DFT results

A (11$\bar{2}$0) slab of Hf$_{4}$AuZnC$_{2}$ (space group P$\bar{6}$m2, no. 187) (slab thickness = 6.5 Å) was studied in GGA-PBEsol, where its E$_{surf}$ equals 2.12 J/m^2.
A (100) slab of YPtAg$_{2}$ (space group I4/mmm, no. 139) (slab thickness = 8.0 Å) was studied in N12 (remark: doubtful: it includes the strain energy of another functional's geometry), where its E$_{surf}$ equals 1.45 J/m^2.